According to PBEsol ΔSCF on r2SCAN+rVV10 geometries, a Sn atom (bonded to 4 N) of intact adsorbed Sn(NMe2)4 on adsorbate-free Si(100) with buckled Si-Si dimers in a p(2×2) arrangement (coverage 0.85 per nm²) (remark: its lab check passed, but had no case like this; its calibration, in a metal, may not carry over; at best metastable, as a reacted form is lower; less sure, as electrons probably drifted into a level that the hole pulls down) has a core-level Sn 3d5/2 binding energy (from the vacuum level of the adsorbate-free surface, calibrated to one measured line) of 491.25 eV.
At the r2SCAN ΔSCF on r2SCAN+rVV10 geometries level, a Sn atom (bonded to O of the surface) of reacted SnCl4 (split into Cl3Sn (on O and Ru) and Cl (on Ru)) on Ru(0001)-p(2×2)-O (θ = 1/4, hcp sites) (coverage 0.99 per nm²) (remark: its lab check passed, but had no case like this; its calibration, in a metal, may not carry over; other products may be lower) shows a core-level Sn 3d5/2 binding energy (from the Fermi level, calibrated to one measured line) of 486.64 eV.
According to PBEsol ΔSCF on r2SCAN+rVV10 geometries, a Sn atom (in C8H25N4Sn; bonded to 4 N, and to 2 O of the surface) of reacted Sn(NMe2)4 (turned into C8H25N4Sn (with H from the slab, on Hf and O)) on amorphous HfO2 with 6.7 OH groups/nm² (coverage 0.84 per nm²) (remark: its lab check passed, but had no case like this; one small patch, and a learned potential made the glass; its calibration, in a metal, may not carry over; other products may be lower) has a core-level Sn 3d5/2 binding energy (from the vacuum level of the adsorbate-free surface, calibrated to one measured line) of 490.86 eV.